Simulation summary

Pb$_{2}$CN$_{2}$BrCl in Cm, no. 8 | r²SCAN | V/N: 22.6 Å^3/atom